First-principles data

| Compound | Symmetry | System | Functional | Remark | Result |
|---|---|---|---|---|---|
| unsupported 5-cation-layer HfO2 (101) slab cleaved from the tetragonal P42/nmc phase | - | indexed in a 3.6 × 3.6 × 5.2 Å basis, double-sided replacement of oxygen with NH, 4 per side per 45 Å² cell | PBEsol on r²SCAN+rVV10 geometries | not checked against measurements; it may have no barrier to the lower form; sensitive to the arrangement of H; only metastable | absolute vacuum-level difference between the two surfaces 0.01 eV |
| H interstitial in amorphous InGaZnO4 (cooling rate 3 K/ps) | - | H attached to both Zn (1.73 Å) and In (1.80 Å), 2.49 Å from the closest O, charge state q = -1 | DFT (r2SCAN) | a learned potential made the glass; this method's wavenumbers just missed their lab check | maximum harmonic vibrational wavenumber of H 1656 cm-1; net charge on H by Bader partitioning -0.42 e |
| ZrO2:Gd (Pca2₁, 6.25% cation-site substitution, 1.56% of O sites vacant for charge balance) | - | (001) epitaxial film, -1% biaxial strain, alloy modeled by one Zr30Gd2O63 SQS, polarization reversal of 32 formula units along the lowest path found without constraints | r²SCAN+rVV10 | not checked against measurements | polarization reversal barrier 18.9 meV per formula unit |
| O-loss channel forming TeBr⁻ in DEA to gaseous TeOBr | - | - | ωB97M-V//ωB97X-D3(BJ) | not checked against measurements | thermodynamic threshold energy at 0 K 1.06 eV |
| OH-terminated amorphous SiO2 (4.1 OH nm⁻²) | - | reaction O-[C3H9Si]* + Ru(acac)3 → O-Ru(acac)2* + [C3H9Si]acac (Ru(acac)3 = tris(acetylacetonato)ruthenium) at a full inhibitor layer of (dimethylamino)trimethylsilane (bound by SiMe3(NMe2) + H* → SiC3H9* + C2H7N; 2.8 per nm²), 1.45 nm² of surface per supercell | optB88-vdW//r²SCAN+rVV10 | not checked against measurements; from a constrained structure, not a true saddle; one patch of a glass that a learned potential made; the slab has a lower form | transition-state energy relative to the separated reactants 2.88 eV |
| clean InP(001)-2×4 with mixed dimers | - | reaction AsH2C(CH3)3(g) → AsHC(CH3)3* + H* (dissociative adsorption; AsHC(CH3)3 goes to the In atom and H to the P atom) at the two atoms of one dimer (bare In and bare P), 2.77 nm² cell | transition-state theory on HSE06-D3(BJ)//r²SCAN+rVV10 | r2SCAN+rVV10 missed its lab check on barriers | log10 of the rate constant in s⁻¹ from the adsorbed state at 400 °C 4.7; log10 of the rate constant in s⁻¹ from the adsorbed state at 550 °C 6.1; log10 of the rate constant in s⁻¹ from the adsorbed state at 700 °C 7.2 |
| S-adsorbed hcp Ru(0001) surface with one S adatom per surface cell | - | surface area per cell: 101 Å² | r²SCAN + Boltzmann transport | this method missed its lab check | degree of diffuse electron scattering, 1 - p (0 when purely specular) 0.376; thickness-normalized surface resistivity contribution, Δρ·t per surface, thick film 2.69 μΩ cm nm; diffuse scattering cross section per defect 34.6 Å²; Δ(ρd) at 1 defect/nm², relative to the clean surface 2.47 μΩ cm nm |
| wurtzite AlN | P63mc | Pd on Al's site, neutral, 3 unpaired electrons, averaged over directions | r²SCAN + T-matrix and Boltzmann transport | this method missed its lab check; leaves out scattering by the defect's spin or reorientation | number density of defects degrading the 300 K lattice thermal conductivity by 10% 2.3e+18 cm^-3; number density of defects degrading the 300 K lattice thermal conductivity by 50% 5.3e+19 cm^-3 |